Hf (P63/mmc), Zr migration by the vacancy mechanism, on Hf's site, paired with a vacancy of Hf by DFT (r2SCAN) => local magnetic moment on Zr in the transition state 0 Bohr magnetons, relaxation volume at the saddle point -7.3 Å3, shortest Zr-Hf interatomic distance at the saddle point 3.11 Å